Simulation summary

We ran LAK ΔSCF on r²SCAN geometries on an In atom (neighbours O at 2.09, 2.10, 2.12, 2.13 and 2.13 Å; nearest metal Ga at 3.19 Å) in a-InGaZnO4 at a low density of 4.75 g/cm³ (defect-free quenched configuration #3) (remark: not checked against measurements; a learned potential made the glass) and found that its core-level In 3d binding-energy shift (relative to its element's mean in the defect-free film) is -0.35 eV.